Computed values

1. Fe2Pd8Au, (001)-oriented slab, thickness ≈ 12 Å, indices referred to the ordered cell: HSE12s work function 4.55 eV
2. (11-20) trigonal GaPbIO6 surface [P312], 5.2 Å slab: DFT-PBEsol electron affinity 4.69 eV
3. (11-20) LiNbO3-type LiReO3 surface, 5.1 Å slab: DFT-r2SCAN work function 3.93 eV
4. orthorhombic Ti2AgCuAl2 [Amm2], neutral Ag on the Ti site (next to 3 Ag, 5 Al, 4 Cu and 4 Ti), vs. pure elements, 36 atoms/cell: DFT-PBEsol defect formation energy 0.41 eV
5. CoNi2Te2 [Ibam], (010) surface, 20.7 Å film: DFT-r2SCAN work function 4.39 eV
6. tetragonal MnAgIn2Se4 [I-42m]: DFT (LDA) density of states within about 0.4 eV of the Fermi energy 0.356 states/eV per atom, electron spin polarization in an energy window around EF -47.01 %, maximum atom-resolved spin moment 3.970 μB
7. monoclinic Ca2ScCu9 [C2/m]: DFT-r2SCAN density of states within about 0.4 eV of the Fermi energy 0.517 states/eV per atom
8. (100) tetragonal V8Au surface [I4/mmm], 17.7 Å slab: r2SCAN+SOC (remark: doubtful: a missing or small moment may come from starting with too little spin, or none) density of states within about 0.2 eV of the Fermi energy 1.129 states/eV per atom
9. (110) cubic TiPdZn2 surface [F-43m], 10.8 Å slab: optB88-vdW (remark: doubtful: it includes the strain energy of another functional's geometry) E_surf 1.60 J m⁻²
10. hexagonal YbHg2 [P6/mmm], substitutional Ta impurity at the Yb site, substitution level 1/12: vdW-DF2 substitution energy E_sub 4.45 eV
11. monoclinic ordered InTe0.75S0.25 [Pm]: PET-MAD-S 1.6+D3(BJ) (machine-learned potential) (remark: doubtful: it relaxed to a cell whose proportions differ from the given one's by over 8%) atomic volume 29.5 Å3/atom
12. monoclinic ordered Cd0.2Zn0.8Se0.4Te0.6 [Cm]: DFT-PBEsol enthalpy of formation -0.48 eV/atom
13. double perovskite Ba2YSbO6 [Fm-3m], substitutional Hf impurity at the Y site, substitution level 1/4: DFT-HSE06 calculated widest band gap in the vicinity of the Fermi level 4.738 eV, calculated ε(lowest unoccupied) − ε(highest occupied) 0.000 eV
14. LaGaSe2 [Cmcm], (001) surface, 8.4 Å film: DFT-PBEsol work function 3.60 eV
15. Sn2GeSi3N8 [C2/m], Al substituting for Si (6-fold site), 1 in 6: DFT-r2SCAN a-axis lattice constant 10.16 Å, unit-cell edge length b 5.894 Å, lattice constant c 5.870 Å, avg. dopant–NN distance (6 neighbors) 2.049 Å, change in average atomic volume 0.896 %
16. (110) tetragonal Sr3PbTe4 surface [P4/mmm], 13.1 Å slab: DFT-PBEsol calculated minimum vertical band gap 1.683 eV
17. (100) tetragonal SrRhGe3 surface [I4mm], 6.6 Å slab: DFT-r2SCAN work function 3.76 eV
18. (100) tetragonal Rh4Pt surface [I4/m], 9.0 Å slab: DFT-HSE06 (remark: doubtful: it includes the strain energy of another functional's geometry) E_surf 2.57 J m⁻²
19. monoclinic Ti2AsPSe8 [C2/m]: rev-vdW-DF2 calculated band gap 0.00 eV
20. Ag3Pd3InSb [Imm2]: MS-PBEl (remark: doubtful: the cell and its end members may not have kept one structure) formation energy referenced to the I4/mmm phases of Ag6InSb and Pd6InSb -59.53 meV per atom
21. (11-20) hexagonal MoRu2Co surface [P-6m2], 4.0 Å slab: DFT-HSE06 net magnetic moment μ 0.65 μ_B/atom
22. BaGaP2O8 [P-3], C substituting for P, 1 in 6: DFT-r2SCAN density of states within about 0.4 eV of the Fermi energy 0.650 states/eV per atom
23. tetragonal TaAu4 [I4/mmm], substitutional Nb impurity at the Ta site, substitution level 1/5: DFT-PBEsol density of states within about 0.4 eV of the Fermi energy 0.467 states/eV per atom
24. (110) cubic Fr2TlAlF6 surface [Fm-3m], 9.6 Å slab: HISS electron affinity 1.94 eV
25. rhombohedral Sc2Zn2O5 [R3m], substitutional Hf impurity at the Sc site (5-fold site), substitution level 1/8: vdW-DF3-opt1 calculated widest band gap in the vicinity of the Fermi level 2.393 eV, calculated ε(lowest unoccupied) − ε(highest occupied) 0.000 eV
26. La2Pd3AuSb4 [C222], Si substituting for Sb (site 2 of 3), 1 in 12: DFT-PBEsol density of states within about 0.4 eV of the Fermi energy 0.371 states/eV per atom
27. Ag2Sn, (100) film, about 7 Å thick, with Bi for the outermost Sn: DFT-PBEsol work function 4.28 eV
28. tetragonal Sc3HfCu2 [P4mm]: DFT-PBEsol second-order elastic constant C13 68.53 GPa, second-order elastic constant C33 112.7 GPa, second-order elastic constant C44 48.33 GPa, maximum atom-resolved spin moment 0.301 μB, ν_VRH 0.302, speed of sound (longitudinal, polycrystalline) 4.586 km s⁻¹
29. (100) tetragonal GaAl2N3 surface [I-4m2], 4.7 Å slab: DFT-r2SCAN electron affinity 3.55 eV
30. tetragonal Sc2AgSi2 [P4/mbm], substitutional Er impurity at the Sc site, substitution level 1/12: DFT-PBEsol a-axis lattice constant 6.606 Å, lattice constant c 4.010 Å, avg. dopant–NN distance (15 neighbors) 3.131 Å, change in average atomic volume 1.169 %
31. monoclinic Cs2Cu2CrTe4 [C2/m]: PBEsol+DMFT largest long-lived d-shell local moment in the paramagnetic state 3.524 μB, largest instantaneous d-shell moment m_inst 3.715 μB
32. (110) tetragonal La2ScAg surface [P4mm], 15.1 Å slab: DFT-HSE06 work function 2.93 eV